Computed values

We ran DFT (r2SCAN) on the vacancy–S complex (Va(O)–S(O)) in wurtzite zinc monoxide (in the q = +2 charge state) (remark: such values missed their lab check, which had only other elements) and found that its initial-state ΔBE(Zn 2p) vs. defect-free crystal (single atom at r = 1.7 Å from defect center) is 2.35 eV, its initial-state ΔBE(Zn 2p) vs. defect-free crystal (single atom at r = 2.4 Å from defect center) is 1.30 eV, its initial-state ΔBE(Zn 2p) vs. defect-free crystal (single atom at r = 2.8 Å from defect center) is 1.89 eV, its initial-state ΔBE(Zn 2p) vs. defect-free crystal (single atom at r = 2.9 Å from defect center) is 1.87 eV, its initial-state EB(defective) − EB(pristine) for Zn 2p, averaged over 2 atoms 3.4 Å from the defect center is 1.10 eV and its initial-state ΔBE(Zn 2p) vs. defect-free crystal (single atom at r = 3.8 Å from defect center) is 1.71 eV.